Calculated properties

Compound, Symmetry, System, Theory, Result
NiAuAgIn2, "P3m1, No. 156", -, DFT (r2SCAN), average DOS within approximately ±0.4 eV of the Fermi level 0.479 states/eV per atom
MnCu3Al6(11-20) surface, "P3m1, No. 156", 4.1 Å thick film, PBEsol+DMFT, long-time d-shell moment in the paramagnet (maximum over sites) 3.525 μB; largest equal-time local magnetic moment of any d shell 3.649 μB